r2SCAN with HSE06 band edges gives Li at the Mg position in beta-magnesium molybdate (4g site at (0, 0.18, 0)) a unpaired electrons (charge +1) of 0.00, a unpaired electrons (charge 0) of 1 and a unpaired electrons (charge -1) of 0.00.